## gaseous InCl3(PMe3)
PBE0-D3(BJ) results
distance from the central In to the ligand Cl atom: 2.349 Å
distance from the central In to the ligand P atom: 2.584 Å
IAO charge on the central In: 0.80 e
QTAIM charge on the central In: 1.54 e

## gaseous InCl3(py), name: trichloro(pyridine)indium
ωB97X-D3(BJ) results
distance from the indium centre to a ligand chlorine atom: 2.324 Å
In–N distance: 2.238 Å
smallest angle between two In–Cl bonds at the same In atom: 116 °
maximum Cl–In–Cl valence angle: 119 °
narrowest Cl–In–N angle: 99 °
maximum Cl-In-N angle: 102 °

## gaseous InCl(OH)2⁻, doublet, anion of: chlorodihydroxoindium
ωB97X-D3(BJ) results
In–Cl distance: 2.481 Å
distance from the indium centre to a ligand oxygen atom: 2.069 Å
narrowest Cl–In–O angle: 102 °
maximum Cl-In-O angle: 111 °
θ_O-In-O: 103 °

## gaseous InCl(NH3)⁺, doublet, cation of: amminechloroindium
ωB97X-D3(BJ) results
In–Cl distance: 2.287 Å
In–N distance: 2.302 Å
∠Cl–In–N: 102 °

## gaseous InCl2(StBu)⁻, doublet, anion of: (tert-butanethiolato)dichloroindium
ωB97X-D3(BJ) results
distance from the indium centre to a ligand chlorine atom: 2.445 Å
In–S distance: 2.468 Å
θ_Cl-In-Cl: 103 °
∠Cl–In–S: 110 °

## transition state of the gas-phase abstraction reaction between InCl3 and CH3 to give InCl2 and CH3Cl, on the doublet surface
ωB97X-D3(BJ) results
r_In–Cl (breaking bond): 2.45 Å
MBO of the breaking In–Cl bond: 0.76
forming C–Cl bond length: 2.15 Å
Mayer bond order of the developing carbon–chlorine bond: 0.43